Relaxed structures from a DFT study of these cases:
- an As vacancy with added Cl near the interface of Al2O3 on As-terminated In0.5Ga0.5As(001)
- an As vacancy near the interface of Al2O3 on As-terminated In0.5Ga0.5As(001)

They can include metastable forms and reference structures, such as a clean host or a free molecule. Learned potentials proposed many of the starting structures, and made any amorphous part.

A periodic cell (Al58As55ClGa24H4In24O81), relaxed in r2SCAN:
247
Lattice="11.849 0 0 0 11.7451 0 -0.5169 -0.4714 31.2563" pbc="T T T"
As 0.902 0.704 0.217
As 4.104 4.689 0.21
As 8.094 7.702 0.245
As 7.972 2.039 0.283
As 10.606 4.784 0.394
H 5.225 5.691 0.437
As 0.631 6.464 0.517
As 3.447 9.326 0.641
As 9.583 9.664 0.635
In 5.775 8.687 1.546
In 11.773 2.72 1.56
Ga 2.623 11.441 1.603
In 5.698 2.892 1.658
Ga 8.53 11.711 1.733
Ga 8.965 5.895 1.842
Ga 2.59 5.693 1.9
In 11.661 8.581 1.884
As 4.078 1.275 3.001
As 10.071 1.345 3.104
As 7.351 4.375 3.089
As 4.163 7.16 3.164
As 7.24 10.143 3.19
As 1.392 4.082 3.282
As 1.369 10.102 3.294
As 10.099 7.244 3.497
Ga 8.665 2.794 4.538
Ga 2.79 8.61 4.648
In 5.633 11.627 4.615
Ga 2.821 2.697 4.659
In 5.688 5.683 4.667
Ga 8.62 8.716 4.748
In 11.567 11.588 4.66
In 11.685 5.604 4.756
As 7.293 1.336 6.043
As 1.392 1.272 6.106
As 4.138 4.18 6.142
As 9.988 4.178 6.12
As 1.429 7.156 6.125
As 7.252 7.195 6.136
As 4.101 10.119 6.113
As 10.007 10.15 6.18
Ga 8.645 5.704 7.543
Ga 8.633 -0.11 7.564
In 5.74 2.744 7.609
In 11.636 2.746 7.569
Ga 2.762 5.684 7.567
In 11.639 8.618 7.572
In 5.689 8.674 7.613
Ga 2.737 11.564 7.574
As 4.108 1.279 9.045
As 10.019 1.303 9.047
As 1.363 4.256 9.022
As 10.011 7.144 9.007
As 4.099 7.153 9.044
As 1.378 10.108 9.041
As 7.302 10.162 9.044
As 7.291 4.271 9.062
Ga 2.755 2.801 10.448
In 5.717 -0.146 10.539
Ga 8.673 2.8 10.48
In 11.578 5.678 10.494
Ga 2.737 8.624 10.478
Ga 8.679 8.656 10.456
In 11.608 11.556 10.503
In 5.667 5.707 10.553
As 1.357 1.366 11.9
As 1.312 7.189 11.93
As 7.269 7.236 11.946
As 4.144 10.05 11.945
As 7.316 1.373 11.975
As 4.075 4.202 12.016
As 10.023 4.197 12.005
As 10.047 10.064 11.968
Ga 2.751 -0.141 13.222
Ga 8.759 -0.088 13.349
Ga 8.586 5.706 13.341
Ga 2.662 5.731 13.357
In -0.223 2.717 13.497
In 5.782 2.837 13.516
In -0.207 8.634 13.492
In 5.732 8.659 13.542
As 4.127 1.173 14.789
As 9.928 7.107 14.841
As 1.489 10.228 14.81
As 7.386 10.285 14.85
As 3.967 7.149 14.867
As 10.017 1.314 15.009
As 1.267 4.344 14.973
As 7.279 4.424 14.987
Ga 3.039 2.988 15.924
In 11.414 11.242 16.23
Ga 8.713 8.739 16.255
Ga 2.889 8.842 16.299
Ga 8.849 3.083 16.432
In 5.538 5.788 16.431
In 5.705 -0.176 16.453
In 11.451 5.799 16.528
As 0.75 7.978 17.49
As 6.581 7.968 17.54
As 4.567 3.596 17.644
H 8.467 0.435 17.722
As 7.366 1.484 17.728
As 10.598 9.42 17.904
As 4.703 9.578 17.906
Cl 1.933 0.362 18.057
As 10.048 4.587 18.404
H 1.035 7.69 18.951
Al 3.061 3.989 19.39
O 9.659 -0.205 19.753
O 1.469 4.679 19.787
O 0.055 1.979 19.912
Al -0.114 3.794 19.931
O 6.961 5.923 19.873
Al 6.964 7.861 19.941
Al 1.601 1.05 20.086
Al 8.732 5.771 20.058
Al 7.47 1.78 20.167
O 6.988 9.636 20.197
O 4.522 0.323 20.34
O 2.812 2.421 20.339
O 8.803 7.554 20.45
Al 10.431 1.111 20.496
O 3.881 5.156 20.547
Al 8.374 10.707 20.512
O 9.143 2.37 20.55
Al 5.668 10.825 20.638
O 6.066 2.787 20.718
Al 4.479 1.932 20.801
O 7.155 0.198 20.936
Al 5.528 5.763 20.884
Al 2.187 5.845 21.056
O 5.487 7.53 21.098
O 1.194 -0.098 21.298
O 2.675 7.525 21.414
O 0.424 6.389 21.613
O 11.235 3.793 21.689
O 8.805 4.991 21.682
Al 9.873 8.293 21.708
O -0.264 8.912 21.842
O 9.174 9.931 21.893
Al 4.179 8.331 22.027
O 4.781 10.043 22.04
Al 9.341 3.334 22.067
O 10.551 0.817 22.285
O 6.259 5.14 22.421
Al 1.117 7.866 22.386
Al 0.692 10.419 22.381
O 4.345 2.7 22.481
Al 6.16 3.342 22.47
O 2.042 4.82 22.552
O 7.788 2.588 22.665
Al 0.222 5.017 22.674
Al 2.772 3.33 23.003
Al 7.944 5.927 22.97
O 9.324 7.196 23.023
O 1.978 9.413 23.03
Al 9.774 10.935 23.209
Al 11.445 1.943 23.348
O 1.298 2.486 23.399
Al 4.819 10.995 23.596
O 5.905 0.783 23.736
O 10.086 3.032 23.739
O 4.131 7.728 23.732
O 11.438 10.752 23.809
O 8.5 0.068 24.019
Al 7.487 1.514 24.036
O 1.254 7.327 24.092
O 3.562 0.534 24.161
O 7.116 7.118 24.223
O 6.093 3.169 24.321
O 8.304 4.882 24.439
O -0.379 5.189 24.355
O 6.171 10.057 24.392
Al 4.671 1.932 24.517
Al 8.837 7.758 24.647
Al 2.613 8.586 24.574
O 9.095 9.476 24.55
O 3.298 3.331 24.731
Al 5.43 7.211 24.802
O 3.799 9.98 24.862
O -0.028 1.403 25.017
Al 9.961 4.34 24.958
Al 7.759 10.484 24.98
Al 6.683 4.612 25.152
Al 1.507 2.365 25.304
O 5.149 5.513 25.312
Al 0.824 6.143 25.342
Al -0.124 -0.287 25.403
Al 3.044 -0.302 25.705
O 7.906 1.678 25.835
Al 3.647 4.662 25.902
O 1.372 10.739 25.925
O 2.472 5.9 25.961
O 9.599 6.968 25.963
Al 5.362 9.87 26.012
O 2.484 1.293 26.334
O 4.976 1.949 26.318
O 0.982 3.661 26.309
O 5.36 8.114 26.331
O 2.261 8.439 26.33
O 10.332 0.047 26.494
O 9.869 3.475 26.493
Al 9.547 1.682 26.624
O 7.148 10.277 26.613
Al 6.582 2.309 26.838
O 6.813 4.072 26.793
O 0.304 6.74 26.924
O 4.438 11.108 26.907
Al 10.582 7.568 27.273
O 11.162 9.262 27.272
Al 1.156 9.557 27.347
O 3.542 3.859 27.507
Al 2.152 6.983 27.507
Al 3.52 2.037 27.596
Al 1.12 3.661 28.04
Al 10.654 10.835 28.008
Al 5.224 7.624 28.061
O 3.857 6.523 28.248
O 8.45 8.45 28.345
Al 7.729 10.011 28.274
O 9.405 1.923 28.397
Al 9.711 3.702 28.362
Al 6.771 4.848 28.381
O 6.608 6.585 28.417
O 0.502 11.137 28.364
O 6.929 2.02 28.498
O 1.882 2.135 28.665
O 11.373 4.105 28.731
O 1.693 5.32 28.716
O 1.787 8.45 28.67
O 9.08 11.106 28.745
Al 4.777 11.211 28.678
O 8.48 4.918 28.771
O 4.718 9.155 28.804
O 4.487 1.333 28.941
O 10.357 6.758 28.855
Al 3.644 4.904 29.026
O 6.574 11.152 29.033
Al 8.455 6.854 29.109
O 2.998 11.039 29.206
Al 8.03 0.791 29.259
O 5.449 4.106 29.262
Al 1.571 0.453 29.379
Al -0.073 5.743 29.377
Al 3.071 9.275 29.604
Al 5.686 2.361 29.768
H 9.517 9.393 30.469

A periodic cell (Al58As55ClGa24H4In24O81), relaxed in r2SCAN:
247
Lattice="11.849 0 0 0 11.7451 0 -0.5169 -0.4714 31.2563" pbc="T T T"
As 0.912 0.75 0.226
As 7.935 2.081 0.245
As 4.136 4.729 0.218
As 8.11 7.761 0.254
As 10.654 4.88 0.41
H 5.248 5.751 0.398
As 0.68 6.543 0.51
As 3.456 9.371 0.643
As 9.594 9.722 0.638
In 11.8 2.786 1.558
In 5.784 8.744 1.559
Ga 2.64 11.492 1.606
In 5.717 2.962 1.701
Ga 8.52 0.028 1.753
Ga 2.623 5.747 1.915
Ga 9 5.974 1.864
In 11.685 8.649 1.898
As 4.091 1.332 3.017
As 10.078 1.423 3.106
As 7.384 4.451 3.114
As 4.182 7.223 3.19
As 7.242 10.205 3.207
As 1.408 4.146 3.296
As 1.391 10.171 3.315
As 10.127 7.32 3.52
In 5.648 -0.047 4.645
Ga 8.686 2.868 4.579
Ga 2.835 2.761 4.679
In 5.713 5.753 4.699
Ga 2.805 8.675 4.683
In 11.585 11.67 4.671
In 11.714 5.678 4.78
Ga 8.643 8.794 4.769
As 1.404 1.35 6.138
As 7.313 1.405 6.075
As 4.152 4.243 6.159
As 10.011 4.271 6.162
As 1.445 7.225 6.167
As 7.274 7.276 6.162
As 4.119 10.191 6.15
As 10.03 10.233 6.194
Ga 2.748 -0.108 7.618
Ga 8.665 -0.037 7.599
In 5.748 2.813 7.638
In 11.656 2.831 7.623
Ga 2.782 5.742 7.602
Ga 8.66 5.801 7.598
In 11.657 8.712 7.604
In 5.709 8.744 7.66
As 4.125 1.353 9.091
As 10.032 1.385 9.084
As 1.392 4.33 9.084
As 7.298 4.346 9.079
As 4.114 7.212 9.069
As 10.028 7.267 9.066
As 1.389 10.189 9.086
As 7.336 10.235 9.081
Ga 2.758 2.847 10.532
Ga 8.67 2.882 10.515
In 11.613 5.799 10.544
Ga 2.75 8.68 10.511
In 5.751 -0.075 10.582
In 11.646 -0.073 10.555
In 5.679 5.768 10.587
Ga 8.693 8.764 10.554
As 4.195 10.078 11.942
As 1.377 1.432 12
As 7.303 1.483 12.029
As 10.022 4.304 11.996
As 1.331 7.296 12.002
As 7.291 7.279 11.984
As 4.094 4.279 12.066
As 10.066 10.229 12.05
Ga 2.842 -0.126 13.249
Ga 2.632 5.761 13.429
Ga 8.627 5.783 13.403
Ga 8.724 0.055 13.451
In -0.225 2.908 13.528
In 5.709 2.864 13.629
In 5.751 8.685 13.579
In -0.198 8.77 13.575
As 1.55 10.313 14.833
As 4.033 1.25 14.86
As 4.02 7.141 14.897
As 9.945 7.215 14.875
As 7.392 10.33 14.862
As 1.329 4.376 15.038
As 7.296 4.459 15.049
As 10.098 1.431 15.058
Ga 2.305 2.389 16.317
Ga 2.907 8.839 16.288
Ga 8.858 8.933 16.287
In 5.611 -0.196 16.378
In 0.256 0.226 16.449
Ga 8.698 2.97 16.428
In 11.516 5.866 16.467
In 5.439 5.67 16.559
As 0.764 8.079 17.448
As 6.631 7.946 17.473
As 4.354 3.371 17.582
H 8.44 0.359 17.694
As 7.326 1.389 17.732
As 10.788 9.749 17.775
As 4.752 9.546 17.888
As 10.038 4.49 18.222
Cl 2.046 11.303 18.785
H 1.079 7.828 18.911
Al 3.013 3.918 19.376
O 9.611 -0.275 19.704
O 1.421 4.628 19.745
Al -0.125 3.673 19.824
O 6.926 5.857 19.805
O 0.054 1.848 19.894
Al 6.951 7.805 19.875
Al 8.686 5.675 19.961
Al 7.471 1.718 20.162
O 6.969 9.57 20.193
Al 1.594 0.977 20.318
O 4.564 0.331 20.367
O 8.822 7.454 20.377
Al 10.393 1.018 20.462
O 9.15 2.313 20.492
O 2.754 2.392 20.451
O 3.849 5.125 20.496
Al 8.354 10.63 20.493
Al 5.655 10.781 20.616
Al 4.496 1.958 20.727
O 6.106 2.773 20.69
Al 5.506 5.705 20.839
O 7.16 0.136 20.925
Al 2.159 5.821 20.997
O 5.479 7.471 21.063
O 2.657 7.497 21.384
O 11.211 3.77 21.561
O 8.802 4.921 21.594
O 0.401 6.35 21.587
O 1.14 0.088 21.727
Al 9.872 8.216 21.653
O -0.275 8.88 21.839
O 9.15 9.841 21.863
Al 9.366 3.271 22.008
Al 4.176 8.277 21.994
O 4.755 9.996 22.012
O 10.461 0.7 22.25
Al 6.185 3.3 22.444
O 6.272 5.098 22.377
Al 1.105 7.818 22.369
O 4.38 2.685 22.453
O 2.057 4.804 22.492
Al 0.648 10.372 22.484
O 7.81 2.529 22.635
Al 0.233 4.925 22.607
Al 2.775 3.296 22.912
Al 7.96 5.851 22.903
O 9.291 7.139 22.979
O 1.956 9.361 23.037
Al 9.716 10.838 23.201
Al -0.357 1.778 23.257
O 1.255 2.55 23.346
Al 4.792 10.959 23.566
O 5.895 0.742 23.722
O 10.155 2.934 23.651
O 4.124 7.689 23.708
O 11.353 10.646 23.864
O 8.466 -0.002 24.02
Al 7.483 1.463 24.007
O 3.548 0.507 24.132
O 1.252 7.273 24.076
O 7.102 6.989 24.237
O 6.116 3.141 24.298
O -0.379 5.132 24.292
O 8.349 4.8 24.365
O 6.13 9.998 24.37
Al 4.664 1.912 24.466
O 9.026 9.4 24.52
Al 8.81 7.681 24.619
Al 2.602 8.533 24.56
O 3.276 3.295 24.673
Al 5.409 7.161 24.784
O 3.768 9.949 24.846
O 0.04 1.303 24.929
Al 9.997 4.227 24.871
Al 7.71 10.422 24.965
Al 6.705 4.618 25.094
Al 1.507 2.35 25.238
O 5.131 5.462 25.281
Al 0.816 6.071 25.304
Al -0.139 -0.342 25.41
Al 3.023 -0.32 25.677
O 7.895 1.647 25.806
Al 3.636 4.613 25.857
O 2.466 5.857 25.942
O 1.362 10.706 25.938
O 9.573 6.945 25.96
Al 5.317 9.832 25.99
O 2.467 1.278 26.298
O 4.955 1.947 26.279
O 0.955 3.629 26.266
O 5.337 8.072 26.311
O 2.252 8.401 26.32
O 9.876 3.419 26.439
O 10.337 0.043 26.497
Al 9.513 1.643 26.616
O 7.104 10.243 26.601
O 6.833 4.077 26.747
Al 6.566 2.315 26.775
O 0.298 6.694 26.886
O 4.415 11.089 26.884
Al 10.591 7.529 27.238
O 11.149 9.234 27.253
Al 1.148 9.521 27.34
O 3.517 3.832 27.477
Al 2.139 6.944 27.479
Al 3.501 2.012 27.557
Al 1.099 3.634 27.999
Al 5.209 7.598 28.046
Al 10.633 10.803 28.001
O 3.842 6.496 28.236
Al 9.697 3.692 28.295
Al 6.764 4.831 28.346
Al 7.692 10 28.262
O 9.374 1.92 28.382
O 6.902 2.002 28.436
O 6.597 6.566 28.423
O 8.417 8.449 28.365
O 0.473 11.099 28.382
O 1.857 2.11 28.633
O 11.35 4.084 28.701
O 1.677 5.281 28.704
O 1.775 8.415 28.661
O 9.05 11.101 28.717
Al 4.753 11.196 28.652
O 8.473 4.897 28.755
O 10.35 6.743 28.834
O 4.702 9.133 28.784
O 4.46 1.317 28.915
Al 3.626 4.874 28.996
O 6.548 11.149 29.023
Al 8.448 6.847 29.097
Al 8 0.788 29.223
O 5.435 4.082 29.221
O 2.976 11.017 29.184
Al 1.552 0.436 29.358
Al -0.095 5.712 29.377
Al 3.057 9.254 29.587
Al 5.675 2.34 29.711
H 9.512 9.45 30.469

A periodic cell (Al58As55ClGa24H4In24O81), relaxed in r2SCAN:
247
Lattice="11.849 0 0 0 11.7451 0 -0.5169 -0.4714 31.2563" pbc="T T T"
As 0.91 0.744 0.23
As 7.943 2.103 0.223
As 4.145 4.736 0.21
As 8.114 7.771 0.254
As 10.648 4.875 0.411
H 5.255 5.758 0.401
As 0.676 6.535 0.511
As 3.455 9.366 0.641
As 9.598 9.733 0.636
In 11.798 2.783 1.557
In 5.785 8.747 1.557
Ga 2.639 11.486 1.609
Ga 8.518 0.036 1.743
In 5.724 2.957 1.684
Ga 2.624 5.743 1.909
Ga 9 5.973 1.865
In 11.687 8.644 1.892
As 4.095 1.329 3.012
As 10.076 1.421 3.106
As 7.381 4.445 3.112
As 4.183 7.217 3.189
As 7.245 10.205 3.205
As 1.411 4.139 3.294
As 1.391 10.162 3.316
As 10.127 7.321 3.519
In 5.647 -0.054 4.64
Ga 8.682 2.862 4.577
Ga 2.836 2.75 4.676
In 5.709 5.743 4.697
Ga 2.804 8.664 4.682
In 11.58 11.659 4.668
In 11.712 5.67 4.773
Ga 8.641 8.787 4.769
As 1.405 1.335 6.137
As 7.313 1.393 6.076
As 4.12 10.179 6.148
As 4.153 4.23 6.161
As 10.013 4.261 6.159
As 1.445 7.211 6.166
As 7.274 7.263 6.163
As 10.03 10.221 6.197
Ga 8.662 -0.05 7.599
In 5.748 2.797 7.639
In 11.655 2.816 7.618
Ga 2.78 5.725 7.601
Ga 8.661 5.786 7.597
In 11.656 8.694 7.603
Ga 2.748 11.618 7.618
In 5.708 8.729 7.658
As 4.128 1.332 9.093
As 10.032 1.369 9.084
As 1.391 4.31 9.084
As 7.302 4.327 9.081
As 4.114 7.194 9.069
As 10.03 7.247 9.069
As 1.391 10.164 9.089
As 7.335 10.217 9.082
In 11.644 -0.095 10.547
Ga 2.757 2.824 10.527
Ga 8.672 2.862 10.52
In 11.612 5.774 10.547
Ga 2.75 8.652 10.519
In 5.751 -0.098 10.588
In 5.678 5.748 10.583
Ga 8.692 8.744 10.553
As 4.194 10.054 11.95
As 1.376 1.406 11.994
As 7.309 1.457 12.036
As 10.026 4.278 12.006
As 1.335 7.258 12.016
As 7.29 7.257 11.983
As 10.069 10.206 12.047
As 4.095 4.253 12.061
Ga 2.831 -0.153 13.25
Ga 2.636 5.713 13.443
Ga 8.624 5.761 13.402
Ga 8.736 0.029 13.456
In -0.22 2.872 13.532
In 5.708 2.841 13.624
In -0.201 8.742 13.57
In 5.749 8.654 13.584
As 1.538 10.288 14.835
As 4.034 1.22 14.855
As 4.018 7.104 14.903
As 9.944 7.189 14.873
As 7.396 10.304 14.86
As 7.294 4.431 15.048
As 10.118 1.39 15.073
As 1.341 4.313 15.063
Ga 2.9 8.812 16.281
Ga 8.858 8.908 16.289
In 5.615 -0.22 16.371
Ga 2.341 2.33 16.357
Ga 8.705 2.943 16.419
In 0.252 0.172 16.494
In 11.518 5.828 16.451
In 5.442 5.636 16.569
As 0.769 8.033 17.44
As 6.609 7.933 17.47
As 4.357 3.32 17.627
H 8.426 0.351 17.679
As 7.314 1.379 17.72
As 10.794 9.701 17.797
As 4.727 9.536 17.879
As 10.031 4.468 18.197
H 1.082 7.767 18.901
Al 3.004 3.93 19.391
Cl 1.823 10.953 19.402
O 9.568 11.438 19.628
Al -0.132 3.674 19.808
O 1.417 4.633 19.752
O 6.924 5.861 19.795
O 0.035 1.821 19.91
Al 8.686 5.665 19.941
Al 6.944 7.803 19.872
Al 7.459 1.72 20.153
O 6.937 9.573 20.166
O 4.57 0.363 20.322
Al 10.337 0.986 20.397
O 8.819 7.447 20.361
Al 1.548 1.019 20.487
O 9.14 2.302 20.462
O 2.733 2.4 20.502
O 3.857 5.162 20.451
Al 8.328 10.62 20.467
Al 5.64 10.8 20.601
Al 4.503 1.988 20.706
O 6.12 2.788 20.689
Al 5.511 5.713 20.838
O 7.152 0.137 20.917
Al 2.167 5.862 20.999
O 5.48 7.479 21.074
O 2.641 7.549 21.364
O 11.218 3.771 21.52
O 8.824 4.879 21.55
O 0.434 6.295 21.662
Al 9.836 8.214 21.66
O -0.303 8.895 21.831
O 9.103 9.829 21.845
Al 9.415 3.232 22.001
Al 4.165 8.305 21.983
O 4.743 10.031 22
O 1.022 0.379 22.071
O 10.385 0.615 22.174
O 6.3 5.097 22.361
Al 1.079 7.831 22.363
O 4.405 2.701 22.45
Al 6.213 3.298 22.452
O 2.215 4.899 22.506
Al 0.604 10.422 22.507
O 7.835 2.516 22.632
Al 0.363 4.768 22.65
Al 2.822 3.351 22.913
Al 8.008 5.772 22.871
O 9.206 7.139 22.974
O 1.936 9.426 23.003
Al -0.193 1.629 23.087
Al 9.68 10.858 23.156
O 1.172 2.835 23.293
O 10.253 2.823 23.604
Al 4.792 10.991 23.563
O 5.907 0.768 23.736
O 4.103 7.726 23.701
O 11.287 10.613 23.872
O 8.456 -0.02 24.043
Al 7.509 1.467 24.015
O 3.554 0.552 24.129
O 1.218 7.37 24.094
O 6.135 3.197 24.303
O 8.431 4.736 24.311
O -0.346 5.125 24.292
O 7.065 6.794 24.376
O 6.11 10.001 24.357
Al 4.687 1.946 24.476
O 8.962 9.34 24.511
Al 8.77 7.625 24.65
Al 2.576 8.595 24.554
O 3.256 3.282 24.681
O 0.248 1.211 24.762
Al 10.07 4.132 24.81
Al 5.339 7.142 24.806
O 3.756 9.989 24.832
Al 6.731 4.751 25.049
Al 7.692 10.397 24.957
Al 1.53 2.374 25.227
O 5.057 5.453 25.282
Al 0.77 6.152 25.293
Al -0.114 -0.344 25.378
Al 3.021 -0.285 25.676
O 7.903 1.673 25.804
Al 3.589 4.619 25.862
O 2.404 5.851 25.935
O 1.375 10.696 25.927
O 9.567 6.955 25.994
Al 5.3 9.844 25.982
O 2.476 1.293 26.32
O 4.962 1.993 26.282
O 0.922 3.576 26.295
O 5.308 8.087 26.307
O 2.277 8.413 26.323
O 9.901 3.418 26.42
O 10.412 0.133 26.477
Al 9.505 1.671 26.624
O 7.086 10.235 26.593
Al 6.578 2.404 26.733
O 6.859 4.164 26.706
O 0.283 6.751 26.896
O 4.414 11.108 26.88
O 11.148 9.283 27.239
Al 10.569 7.58 27.26
Al 1.156 9.534 27.337
O 3.488 3.847 27.485
Al 2.13 6.959 27.473
Al 3.506 2.03 27.567
Al 1.099 3.635 28.015
Al 5.2 7.621 28.044
Al 10.66 10.86 27.979
O 3.837 6.513 28.224
Al 7.708 10.021 28.243
Al 9.702 3.727 28.273
Al 6.772 4.879 28.319
O 9.373 1.956 28.385
O 6.907 2.055 28.397
O 6.602 6.613 28.423
O 8.454 8.478 28.361
O 0.499 11.121 28.382
Al 4.766 11.221 28.647
O 1.869 2.125 28.666
O 11.349 4.109 28.707
O 8.479 4.933 28.742
O 1.673 5.304 28.703
O 1.779 8.437 28.663
O 9.059 11.146 28.659
O 4.709 9.156 28.786
O 4.476 1.339 28.915
O 10.359 6.778 28.856
Al 3.624 4.896 28.991
O 6.566 11.179 29.005
Al 8.459 6.874 29.099
Al 7.994 0.825 29.187
O 5.44 4.121 29.191
O 2.997 11.041 29.202
Al 1.568 0.452 29.371
Al -0.087 5.739 29.37
Al 3.063 9.276 29.588
Al 5.691 2.38 29.684
H 9.508 9.469 30.464

A periodic cell (Al58As55ClGa24H4In24O81, charge +2), relaxed in r2SCAN:
247
Lattice="11.849 0 0 0 11.7451 0 -0.5169 -0.4714 31.2563" pbc="T T T"
As 0.902 0.732 0.236
As 4.141 4.731 0.24
As 7.952 2.072 0.262
As 8.111 7.758 0.267
As 10.662 4.883 0.427
H 5.254 5.754 0.415
As 0.688 6.544 0.527
As 9.598 9.717 0.646
As 3.458 9.367 0.656
In 11.807 2.78 1.555
In 5.793 8.747 1.553
Ga 2.643 11.491 1.606
In 5.727 2.96 1.7
Ga 8.525 0.022 1.757
Ga 2.63 5.749 1.927
Ga 9.005 5.974 1.875
In 11.692 8.651 1.898
As 4.1 1.332 3.016
As 10.088 1.418 3.109
As 7.393 4.444 3.118
As 4.192 7.228 3.193
As 7.25 10.198 3.213
As 1.416 4.139 3.299
As 1.399 10.167 3.318
As 10.137 7.323 3.526
In 5.656 -0.048 4.631
Ga 8.697 2.863 4.569
Ga 2.851 2.76 4.669
In 5.723 5.752 4.687
Ga 2.815 8.675 4.675
In 11.59 11.661 4.663
In 11.723 5.674 4.766
Ga 8.652 8.791 4.763
As 1.421 1.339 6.123
As 7.324 1.397 6.071
As 4.131 10.192 6.145
As 4.168 4.245 6.159
As 10.024 4.268 6.156
As 1.456 7.219 6.159
As 7.288 7.267 6.159
As 10.037 10.226 6.199
Ga 2.761 -0.108 7.596
Ga 8.667 -0.043 7.585
In 5.772 2.817 7.619
In 11.677 2.822 7.583
Ga 2.8 5.747 7.583
Ga 8.676 5.797 7.579
In 5.725 8.744 7.632
In 11.667 8.698 7.583
As 4.144 1.356 9.076
As 10.052 1.381 9.057
As 1.411 4.319 9.057
As 7.328 4.339 9.078
As 4.133 7.223 9.061
As 10.039 7.257 9.064
As 1.404 10.18 9.067
As 7.338 10.226 9.083
In 11.639 -0.1 10.504
Ga 2.791 2.861 10.487
Ga 8.715 2.875 10.485
In 5.713 5.785 10.549
In 11.619 5.758 10.5
Ga 2.77 8.694 10.484
Ga 8.697 8.751 10.533
In 5.744 -0.082 10.562
As 1.381 1.43 11.936
As 1.347 7.267 11.943
As 7.356 1.454 11.991
As 4.132 4.286 12.039
As 10.064 4.27 12.013
As 7.31 7.274 11.994
As 4.17 10.111 11.966
As 10.079 10.213 12.039
Ga 2.771 -0.091 13.231
Ga 8.738 0.024 13.432
Ga 2.694 5.803 13.355
Ga 8.661 5.759 13.377
In -0.174 2.831 13.505
In 5.809 2.886 13.534
In -0.188 8.704 13.496
In 5.763 8.718 13.545
As 4.139 1.228 14.785
As 1.49 10.294 14.82
As 4.014 7.194 14.866
As 9.969 7.182 14.865
As 7.412 10.333 14.88
As 1.315 4.426 14.982
As 7.342 4.457 15.038
As 10.087 1.454 15.094
Ga 3.065 3.043 15.922
Ga 8.75 8.799 16.287
Ga 2.892 8.872 16.278
In 11.474 11.334 16.321
In 5.676 -0.159 16.424
Ga 8.679 2.995 16.52
In 5.55 5.822 16.473
In 11.492 5.854 16.524
As 0.782 8.013 17.513
As 6.598 8.011 17.521
As 4.59 3.621 17.641
H 8.441 0.386 17.781
As 7.327 1.416 17.824
As 10.641 9.471 17.94
As 4.698 9.602 17.874
Cl 1.935 0.36 18.013
As 10.01 4.508 18.262
H 1.09 7.753 18.973
Al 3.031 3.956 19.368
O 9.625 -0.256 19.749
O 1.423 4.638 19.732
O 6.889 5.892 19.808
O 0.032 1.919 19.877
Al -0.14 3.72 19.87
Al 6.929 7.837 19.924
Al 8.643 5.702 19.987
Al 1.583 1.005 20.066
O 6.958 9.608 20.199
O 4.518 0.287 20.324
Al 7.455 1.757 20.285
O 2.792 2.377 20.288
O 8.791 7.478 20.389
Al 10.42 1.046 20.5
O 9.151 2.333 20.518
O 3.833 5.129 20.518
Al 8.351 10.664 20.535
O 6.016 2.759 20.709
Al 5.654 10.798 20.682
Al 4.44 1.89 20.804
Al 5.477 5.737 20.857
O 7.142 0.154 20.985
Al 2.143 5.813 21.026
O 5.455 7.504 21.075
O 1.176 -0.156 21.261
O 2.649 7.487 21.4
O 11.178 3.815 21.597
O 8.751 4.949 21.611
O 0.39 6.366 21.577
Al 9.86 8.221 21.668
O -0.291 8.872 21.829
O 9.148 9.849 21.882
Al 9.335 3.31 22.027
Al 4.147 8.295 22.028
O 4.752 10.007 22.047
O 10.548 0.763 22.27
O 6.226 5.113 22.382
Al 1.095 7.831 22.378
Al 0.662 10.383 22.37
O 4.294 2.67 22.469
Al 6.115 3.318 22.459
O 1.993 4.769 22.506
O 7.755 2.534 22.592
Al 0.18 4.985 22.634
Al 7.909 5.885 22.933
Al 2.724 3.297 23.009
O 9.29 7.144 22.989
O 1.95 9.376 23.022
Al 9.729 10.792 23.254
Al 11.408 1.86 23.367
O 1.247 2.445 23.395
Al 4.785 10.957 23.608
O 5.872 0.753 23.707
O 10.074 3 23.687
O 4.107 7.69 23.727
O 11.415 10.706 23.812
O 8.471 0.011 23.995
Al 7.466 1.465 23.993
O 1.234 7.278 24.077
O 3.535 0.497 24.161
O 7.088 7.068 24.205
O 6.076 3.139 24.292
O 11.444 5.151 24.321
O 8.284 4.832 24.39
O 6.141 10.028 24.401
Al 4.642 1.899 24.506
O 9.058 9.431 24.531
Al 8.807 7.704 24.625
Al 2.583 8.546 24.574
O 3.263 3.3 24.723
Al 5.404 7.172 24.799
Al 9.941 4.302 24.924
O 3.768 9.941 24.866
O -0.069 1.363 25.04
Al 7.725 10.452 24.993
Al 6.668 4.58 25.136
Al 1.47 2.334 25.311
O 5.129 5.47 25.3
Al 0.805 6.088 25.328
Al -0.152 -0.336 25.413
Al 3.017 -0.335 25.709
O 7.886 1.644 25.793
Al 3.628 4.626 25.9
O 9.573 6.929 25.946
O 1.348 10.707 25.937
O 2.455 5.866 25.954
Al 5.331 9.83 26.021
O 2.458 1.265 26.329
O 4.954 1.928 26.301
O 0.948 3.642 26.302
O 5.341 8.071 26.33
O 2.228 8.401 26.328
O 10.285 -0.013 26.481
O 9.845 3.436 26.455
Al 9.524 1.637 26.6
O 7.123 10.238 26.622
Al 6.567 2.278 26.806
O 6.81 4.043 26.777
O 0.282 6.692 26.907
O 4.417 11.082 26.903
Al 10.566 7.519 27.258
O 11.137 9.219 27.263
Al 1.129 9.518 27.352
O 3.518 3.826 27.504
Al 2.124 6.946 27.502
Al 3.494 2.006 27.592
Al 1.088 3.632 28.037
Al 10.617 10.787 28.003
Al 5.202 7.587 28.065
O 3.831 6.486 28.246
Al 9.686 3.673 28.314
Al 7.697 9.977 28.288
O 9.381 1.894 28.369
Al 6.753 4.812 28.374
O 6.586 6.549 28.441
O 8.423 8.421 28.353
O 0.458 11.101 28.375
O 6.907 1.974 28.463
O 1.853 2.105 28.655
O 11.337 4.069 28.728
O 1.666 5.276 28.729
O 1.764 8.413 28.672
O 9.052 11.076 28.75
Al 4.75 11.181 28.677
O 8.461 4.877 28.777
O 10.335 6.723 28.849
O 4.692 9.123 28.797
O 4.46 1.302 28.937
Al 3.616 4.87 29.024
O 6.547 11.125 29.044
Al 8.439 6.828 29.115
Al 8.008 0.764 29.242
O 5.43 4.06 29.249
O 2.963 11.009 29.188
Al 1.538 0.425 29.368
Al -0.111 5.7 29.402
Al 3.045 9.248 29.598
Al 5.678 2.32 29.736
H 9.518 9.439 30.477
